DFT results

1. Ga3Pd4Sr2 [No. 64]: r2SCAN Fermi-level density of states 0.40 per eV per atom
2. RhLa2Ge [No. 11]: r2SCAN Fermi-level density of states 0.59 per eV per atom